DFT results

crystal  symmetry  theory  remark  result
Nb3CuAu2Zn6  Cmmm  r2SCAN+SOC  -  energy of formation -0.16 eV/atom
BaNa2Mg  No. 225  vdW-DF3-opt2  without LO-TO splitting  top optical phonon 135 cm-1